| Formula | Symmetry | Method | net spin moment [μB per atom] |
|---|---|---|---|
| Mn3Br5 | Pm | r2SCAN+U | 0.6 |
| HfTa2W2C5 | R-3m | r2SCAN | 0.0 |
| NiPt5Be | P4/mmm | r2SCAN | 0.0 |
| CuInMo2O8 | C2/m | r2SCAN | 0.0 |